| Crystal | Space group | System | Method | Remark | Maximum local spin moment [μB] |
|---|---|---|---|---|---|
| AgInV2O6 | P4/mmm | at 4 GPa | PBE | doubtful | 0.263 |